First-principles data

formula & case & method & remark & increase in s-electron count within the atomic sphere relative to the same atom without the defect \\
\hline
amorphous mixed oxide of indium, gallium and zinc in the atomic proportions 1:3:6 & Zn atom (with a share of the trapped electrons; neighbours O at 1.98, 2.01 and 2.16 Å; nearest metal Zn at 2.55 Å; 1.67 Å from the defect) at an O vacancy (charge 0; the missing O was bonded to 1 In, 1 Ga and 2 Zn; nearest metals Zn at 1.6 Å, Zn at 1.7 Å, In at 2.2 Å, Ga at 2.4 Å and Zn at 2.8 Å) & r2SCAN & a learned potential made the glass & 0.07 \\
amorphous In-Ga-O with In:Ga = 2:1 & In atom (with a share of the trapped electrons; neighbours O at 2.09, 2.15, 2.21 and 2.22 Å; nearest metal Ga at 2.62 Å; 3.38 Å from the defect) at an O vacancy holding one H (charge -1; as H on metal; the missing O was bonded to 2 In and 1 Ga; nearest metals In at 1.9 Å, In at 2.0 Å, Ga at 2.8 Å, In at 3.4 Å and In at 3.4 Å) & r2SCAN & a learned potential made the glass; it may ionize in a larger cell; metals trap two of the electrons, and in HSE06 such forms are almost never as stable as charge +1; includes a lasting rearrangement of the glass & 0.06 \\
amorphous Ga-Zn-O with Ga:Zn = 1:2 & Ga atom (with a share of the trapped electrons; neighbours O at 1.92, 1.92 and 1.98 Å; nearest metal Zn at 2.62 Å; 3.78 Å from the defect) at an O vacancy holding one H (charge -1; as H on metal; the missing O was bonded to 4 Zn; nearest metals Zn at 1.7 Å, Zn at 2.0 Å, Zn at 2.3 Å, Zn at 2.7 Å and Zn at 3.3 Å) & r2SCAN & a learned potential made the glass; it may ionize in a larger cell; metals trap two of the electrons, and in HSE06 such forms are almost never as stable as charge +1; includes a lasting rearrangement of the glass & 0.16 \\
amorphous In-Zn-O with In:Zn = 1:1 & In atom (with a share of the trapped electrons; neighbours O at 2.11, 2.22, 2.27 and 2.34 Å; nearest metal Zn at 2.57 Å; 1.97 Å from the defect) at an O vacancy with one H 2.0 Å away (charge -1; as H on metal; the missing O was bonded to 3 In and 1 Zn; the metals nearest to the vacant site are Zn at 1.5 Å, In at 2.0 Å, In at 2.3 Å, In at 2.8 Å and In at 3.0 Å) & r2SCAN & a learned potential made the glass; it may ionize in a larger cell; metals trap two of the electrons, and in HSE06 such forms are almost never as stable as charge +1 & 0.18 \\
amorphous In-Ga-Zn oxide (In:Ga:Zn = 2:3:1) & Ga atom (with a share of the trapped electrons; neighbours O at 1.87, 1.92 and 1.96 Å; nearest metal In at 3.07 Å; 1.59 Å from the defect) at an O vacancy (charge 0; the missing O was bonded to 2 In and 2 Ga; nearest metals Ga at 1.6 Å, In at 2.0 Å, In at 2.2 Å, Ga at 2.2 Å and Zn at 3.5 Å) & r2SCAN & a learned potential made the glass & 0.09 \\
amorphous InGaZnO$_{4}$ quenched at 3 K/ps & In atom (with a share of the trapped electrons; neighbours O at 2.05, 2.20 and 2.29 Å; H at 1.79 Å; nearest metal In at 2.85 Å; 1.79 Å from the defect) at an O vacancy with one H 2.9 Å away (charge -1; as H on metal; the missing O was bonded to 3 In; the metals nearest to the vacant site are In at 1.9 Å, In at 1.9 Å, In at 2.0 Å, Zn at 2.9 Å and Ga at 3.5 Å) & r2SCAN & a learned potential made the glass; metals trap two of the electrons, and in HSE06 such forms are almost never as stable as charge +1; includes a lasting rearrangement of the glass & 0.10 \\
amorphous In-Zn-O with In:Zn = 1:2 & Zn atom (with a share of the trapped electrons; neighbours O at 2.03, 2.09 and 2.11 Å; nearest metal Zn at 2.42 Å; 4.84 Å from the defect) at an O vacancy holding one H (charge -1; as H on metal; the missing O was bonded to 3 In and 2 Zn; nearest metals In at 1.8 Å, Zn at 2.1 Å, In at 2.3 Å, In at 2.8 Å and Zn at 2.9 Å) & r2SCAN & a learned potential made the glass; it may ionize in a larger cell; metals trap two of the electrons, and in HSE06 such forms are almost never as stable as charge +1 & 0.11 \\
amorphous mixed oxide of indium, gallium and zinc in the atomic proportions 3:1:1 & In atom (with a share of the trapped electrons; neighbours O at 2.08, 2.11 and 2.14 Å; nearest metal In at 2.76 Å; 1.56 Å from the defect) at an O vacancy with one H 3.6 Å away (charge -1; as H on metal; the missing O was bonded to 2 In and 1 Zn; the metals nearest to the vacant site are In at 1.6 Å, In at 2.1 Å, In at 2.2 Å, Zn at 2.6 Å and Zn at 3.1 Å) & r2SCAN & a learned potential made the glass; it may ionize in a larger cell; metals trap two of the electrons, and in HSE06 such forms are almost never as stable as charge +1 & 0.16 \\
amorphous mixed oxide of indium, gallium and zinc in the atomic proportions 3:2:1 & Zn atom (with a share of the trapped electrons; neighbours O at 1.96, 2.06 and 2.16 Å; nearest metal Ga at 2.33 Å; 1.83 Å from the defect) at an O vacancy holding one H (charge -1; as H on metal; the missing O was bonded to 1 In, 1 Ga and 2 Zn; nearest metals Ga at 1.8 Å, Zn at 1.8 Å, In at 2.4 Å, Zn at 2.4 Å and Ga at 2.6 Å) & r2SCAN & a learned potential made the glass; it may ionize in a larger cell; metals trap two of the electrons, and in HSE06 such forms are almost never as stable as charge +1 & 0.08 \\
amorphous In-Zn-O with In:Zn = 2:1 & In atom (with a share of the trapped electrons; neighbours O at 2.13, 2.18, 2.20 and 2.23 Å; nearest metal In at 2.85 Å; 1.86 Å from the defect) at an O vacancy holding one H (charge -1; as H on metal; the missing O was bonded to 3 In; nearest metals In at 1.9 Å, In at 2.0 Å, In at 2.7 Å, Zn at 3.0 Å and Zn at 3.1 Å) & r2SCAN & a learned potential made the glass; it may ionize in a larger cell; metals trap two of the electrons, and in HSE06 such forms are almost never as stable as charge +1 & 0.10 \\